Cr6B [R-3m, rhombohedral] by DFT (r2SCAN) => largest atomic magnetic moment 2.14 μ_B, saturation magnetization 0.00 T, unsigned degree of spin polarisation at EF 0.00 %
Be4LiN3 [R-3m, rhombohedral] by AFQMC on cohesion (against r2SCAN) => auxiliary-field quantum Monte Carlo correction to the cohesive energy -0.11 eV/atom